DFT results

| compound | symmetry | system | functional | workfunction [eV] |
|---|---|---|---|---|
| trigonal ZrTaN | P3m1 | (11-20)-oriented surface | r²SCAN | 3.23 |